First-principles data

Formula & Symmetry & Theory & Remark & Mean electronic dielectric constant ε$_{∞}$ & n$_{avg}$ (long-wavelength limit, mean over directions) & measured \\
\hline
trigonal Sb$_{2}$O$_{3}$ & No. 164 & PBE+D3(BJ)-ATM & doubtful & 10.92 & 3.304 & Sb2O3 (phase not stated): refractive index 2.087 (at 589 nm, 3-coordinate polymorph) \\